First-principles data

| formula | system | method | remark | result |
|---|---|---|---|---|
| a-SiO2 slab with 4.1 surface OH per nm² | MoCl5 adsorbed on a full inhibitor layer of 2,2,6,6-tetramethyl-3,5-heptanedione (enol) (bound by Hthd + OH* → C11H19O2* + H2O; 1.4 per nm²), 1.45 nm² surface unit cell | r²SCAN+rVV10 | one patch of a glass that a learned potential made; the reference layer relaxed to a lower form; the slab has a lower form | d(Cl_ads–Si_surf), shortest 3.56 Å; Mo height of the precursor above the pristine layer's top heavy atom -0.9 Å; net molecular charge in the adsorbed state (Bader partitioning) -0.01 e |
| H-covered Si(001) with 2×1 reconstruction, in which the first atom is dimerized with one C atom | reaction H* + H* → H2(g) (recombinative desorption) at neighbouring atoms of two dimers in one row (Si-H and Si-H), surface cell area 2.36 nm² | r²SCAN+rVV10 | this method missed its lab check on barriers | Ea 2.40 eV; reverse activation barrier measured from the adsorbed final state 0.05 eV; energetic span δE, max(Ej − Ei) with state j after state i, desorption included 2.40 eV |
| a-Al2O3 slab with 7.2 surface OH per nm² | full inhibitor layer of methanesulfonic acid (bound by MeSO3H + OH* → CH3SO3* + H2O), surface cell area 1.11 nm², 3.6 molecules nm⁻² | r²SCAN+rVV10 | this method missed its lab check on layers' densities and losses; one patch of a glass that a learned potential made; the slab has a lower form | mean ΔE_rxn per molecule -0.99 eV; reaction energy of putting back the most weakly held molecule -0.71 eV |
| In-Ga-O in the amorphous phase (In:Ga at. ratio 2:1) | In atom (bonded to 6 O and 1 H; to 6 O without the defect; 2.22 Å from the defect) at interstitial H (charge -1; as H on metal; nearest metals In at 1.8 Å, In at 2.2 Å, Ga at 2.3 Å, In at 2.6 Å and Ga at 3.5 Å) | HSE06 on r²SCAN geometries | such values missed their lab check, which had only other elements; a learned potential made the glass; usually not the lowest form at this charge | ¹¹⁵In quadrupole coupling C_Q (eQV_zz/h) -232 MHz |
| (0001) surface of LaF3 | reaction LaI2* + F* → La vacancy + LaFI2(g) at a top La atom (originally bonded to 9 F), surface unit cell of 1.33 nm² | rev-vdW-DF2//r²SCAN+rVV10 | not checked against measurements | energy change on desorption of the etch product 5.68 eV |
| substitutional N at the O site in amorphous InGaZnO4 quenched at 270 K/ps | original local environment of the O site: 1 Ga at 1.84 Å, 2 Zn at 1.98 and 2.15 Å, 1 In at 2.20 Å | HISS | a learned potential made the glass; not checked against measurements, and a related check on crystals missed; one site in one model | energy of the oxygen vacancy filling reaction with half a molecule of N2 (defect charge 0 unfilled and -1 filled, Fermi level at the conduction band minimum, negative if favoured) -0.82 eV; energy of the oxygen vacancy filling reaction with half a molecule of N2 (defect charge +2 unfilled and -1 filled, Fermi level at the conduction band minimum, negative if favoured) -2.50 eV |
| the aqueous cleavage of the Al-O bond of Al(OH)2(H2O)-OAl(OH)2(H2O) (a cluster model of Al2O3) by acetic acid | 3 further explicit waters, etchant at 1 mol/L, a path on which the metal first binds the new group | PBE0-D3(BJ)/SMD//B3LYP-D4 | this method missed its lab check; the metal has fewer neighbors than in many solids, so may react far more easily than its film; the metal may hold too few waters; ωB97M-V's barriers on metals are below measured ones; forms with a further bridge, which can be much lower, were left out | ΔG‡ at 25 °C (maximum rise in G from the reactants or any prior minimum) 49.4 kJ mol⁻¹; log10 of the Eyring rate constant per bond (s⁻¹) at 25 °C and 1 M etchant 4.1 |
| hydroxyl-covered anatase TiO2(001) with a terminal OH density of 4.7 × 10¹⁴ cm⁻² | O atom (in ClMoO2; bonded to Mo; accepting an H bond from O) of the adsorbed product of the step O-H* + MoO2Cl2 → O-MoO2Cl* + HCl, adsorbate coverage of 0.78 per nm² | r²SCAN+rVV10 | the real surface's full reconstruction is left out; the product may have lower forms | O–Mo bond length 1.68 Å; length of the hydrogen bond accepted from oxygen, measured between H and the acceptor 1.98 Å; Δz above the uppermost heavy atom of the adsorbate-free surface 1.4 Å |
| InF3(01-12) | reaction In(OCH3)* + F* + Si(CH3)3(OCH3)(g) → In(OCH3)2* + SiF(CH3)3(g) at a top In atom (originally bonded to 6 F), 1.17 nm² cell | r²SCAN+rVV10 | not checked against measurements | energy change on ligand uptake -0.32 eV |
| gas-phase reaction Si(iPr)(OMe)3 → SiH(OMe)3 + propene | - | PBE0-D3(BJ) | not checked against measurements | HTS − H_reactants at 298 K, single step 334.5 kJ mol⁻¹; Δ‡S (one step, 298 K, 1 bar) -22 J/(mol K) |
| gaseous AuMe(NMe3) | - | PBE0-D3(BJ) | - | molecular dipole moment 5.24 D; HOMO energy, E_HOMO -6.21 eV; theoretical HOMO-LUMO separation 5.83 eV; ZPE 417.6 kJ mol⁻¹; S°_298 396 J/(mol K); strongest infrared absorption peak, harmonic wavenumber 3006 cm-1 |
| aqueous oxidation of the Si-H bond of Si(AsH2)(SiH3)(OH)-H (a cluster model of silicon with arsenic) by HO2⁻ | reactants plus 3 explicit H2O, etchant conc. 1 M, multistep oxidative route | PBE0-D3(BJ)/SMD//B3LYP-D4 | this method missed its lab check | relative Gibbs energy of the pre-reactive complex (25 °C, separated reactants as zero) -16.0 kJ mol⁻¹; relative Gibbs energy of TS1 (Si-O formation, 25 °C, separated reactants taken as zero) 22.7 kJ mol⁻¹; ΔGIM relative to the sum of the isolated reactants (adduct intermediate, T = 25 °C) -4.1 kJ mol⁻¹; relative free energy ΔG of transition state 2 (H–O formation with rupture of Si–H and O–O) at 25 °C with the separated reactants taken as zero 48.0 kJ mol⁻¹; relative Gibbs energy of the post-reaction complex (25 °C, separated reactants as zero) -449.2 kJ mol⁻¹ |